Computed values

monazite LaO₄P(001) surface by r²SCAN -> surface energy σ 0.71 J/m²
lisiguangite (BiCuPtS₃), (001)-oriented surface by r²SCAN -> surface energy σ 0.35 J/m²
monoclinic O₅SbV(021) surface [Cc, No. 9] by r²SCAN (remark: may be polar) -> surface energy σ 0.57 J/m²
orthorhombic Cd₂O₄Si(310) surface [Pnma, No. 62] by r²SCAN -> surface energy σ 0.77 J/m²
tetragonal Pr₄SnBi₂ intermetallic [I4̄2d, No. 122], (112)-oriented surface by r²SCAN+rVV10 -> surface energy σ 1.03 J/m²
orthorhombic N₈Si₆Sr(110) surface [Imm2, No. 44] by r²SCAN -> surface energy σ 1.95 J/m²
orthorhombic potassium sulfide K₂S₃(221) surface [Cmc2₁, No. 36] by r²SCAN+rVV10 -> surface energy σ 0.33 J/m²
orthorhombic strontium platinum phosphide Sr₂Pt₈P(151) surface [Amm2, No. 38] by r²SCAN -> surface energy σ 1.38 J/m²
orthorhombic titanium niobium carbide TiNb₃C₄(010) surface [Cmmm, No. 65] by r²SCAN -> surface energy σ 1.56 J/m²
orthorhombic GePt(101) surface by r²SCAN -> surface energy σ 1.16 J/m²
rhombohedral I₂Sn₂Te(0001) surface [R3̄m, No. 166] by r²SCAN+rVV10 -> surface energy σ 0.11 J/m²
RbAu3Ga2 [Pnma], (100) surface by r²SCAN -> surface energy σ 0.60 J/m²
tetragonal lanthanum iridium germanide LaIr₂Ge₂(201) surface [P4/nmm, No. 129] by r²SCAN -> surface energy σ 1.43 J/m²
rhombohedral AsN₃Th₃(101̄1) surface [R3̄, No. 148] by r²SCAN -> surface energy σ 0.98 J/m²
monoclinic scandium titanium nitride Sc₂Ti₂N₃(311̄) surface [C2/m, No. 12] by r²SCAN -> surface energy σ 1.53 J/m²
monoclinic Cd₂Mg₂SeTe₃(101) surface [C2, No. 5] by r²SCAN+rVV10 -> surface energy σ 0.44 J/m²
monoclinic Al₂ClGaNa₄O₁₂Si₃(111̄) surface [Cc, No. 9] by r²SCAN -> surface energy σ 1.20 J/m²
orthorhombic Er₃Ni₆Sn₅ intermetallic [Immm, No. 71], (001)-oriented surface, no spin by r²SCAN -> surface energy σ 1.09 J/m²
beta-CNb₂(112̄1) surface [P3̄1m, No. 162] by r²SCAN -> surface energy σ 2.70 J/m²
Pd4AuB [C2/m], (11-2) surface by r²SCAN -> surface energy σ 1.55 J/m²
V-phase AlSc₂Si₂(100) surface by r²SCAN+rVV10 -> surface energy σ 1.58 J/m²
hexagonal calcium cadmium oxide CaCd₄O₅(0001) surface [P6̄m2, No. 187] by r²SCAN -> surface energy σ 0.67 J/m²
monoclinic ordered AgTe₀.₅S₁.₅(112̄) surface [Cc, No. 9] by r²SCAN+rVV10 -> surface energy σ 0.44 J/m²
rhombohedral LaN₃O₃SrTa₂(022̄1) surface [R32, No. 155] by r²SCAN -> surface energy σ 1.39 J/m²
Ca3Al2As4 [C2/c], (20-1) surface by r²SCAN+rVV10 (remark: may be polar) -> surface energy σ 0.89 J/m²
Dy2ZnS4 [Pnma], (111) surface by r²SCAN+rVV10 -> surface energy σ 0.86 J/m²
HfZr4N [C2/c], (001) surface by r²SCAN -> surface energy σ 2.13 J/m²
ThCr2Si2-type Co₂LaSi₂(102) surface by r²SCAN -> surface energy σ 1.56 J/m²
orthorhombic TiNb₄In intermetallic [Cmmm, No. 65], (010)-oriented surface by r²SCAN -> surface energy σ 1.74 J/m²
hexagonal barium niobium oxide Ba₄Nb₂O₉(112̄2) surface [P6̄2m, No. 189] by PBEsol (remark: may be polar) -> surface energy σ 0.66 J/m²
orthorhombic S₂Sc₂Se(011) surface [Immm, No. 71] by r²SCAN -> surface energy σ 0.41 J/m²
orthorhombic molybdenum phosphide MoP₂(061) surface [Cmc2₁, No. 36] by r²SCAN+rVV10 -> surface energy σ 2.02 J/m²